DFT results

Ga₂Pt₂ScSr (P3̄m1), (101̄0) facet, 11.4 Å film by r2SCAN => surface energy 1.47 J/m2
Ru₂SiW (P4/mmm), (110) facet, 6.0 Å film by r2SCAN => surface energy 2.70 J/m2
Cu₂RuY₄Zn (R3̄m), (112̄0) facet, 7.3 Å film by HSE06 (remark: doubtful: it includes the strain energy of another functional's geometry) => surface energy 1.18 J/m2
BaF₈Sn₂V (P1̄), (010) facet, 11.0 Å film by r2SCAN => surface energy 0.14 J/m2